Simulation summary

## Ru(10-10) with 1.1×10¹⁴ cm⁻² F adsorbed on the terrace, etch step *RuF4 + *F → RuF5(g) (the Ru is an adatom, and takes F from the terrace), A = 0.92 nm² per surface cell
r2SCAN+rVV10 results
remark: its electronic state is in doubt; other bonds change too; r2SCAN+rVV10's magnetism here may be an artefact
ruthenium-fluorine distance in the transition-state geometry, for the bond that forms: 2.81 angstrom
length of the shortest of 3 scissile Ru-F bonds in the transition-state geometry: 1.92 angstrom
Ru–F separation at the saddle point (longest of 3 bonds broken in the reaction): 3.84 angstrom
ω_imag at the TS, lower bound on its absolute value: 178 cm⁻¹